Simulation summary

formula; case; theory; remark; occupied defect-state KS energy minus CBM energy, charge -1 [eV]
O vacancy holding one H in amorphous In-Ga oxide (In:Ga = 1:5); averaged over 9 sites with neighbourhood 1 In + 2 Ga; DFT-HSE06; "a learned potential made the glass; not checked against measurements; leaves out levels buried in the valence band; some of its traps are shallow in r2SCAN, and may ionise in a larger cell"; -1.29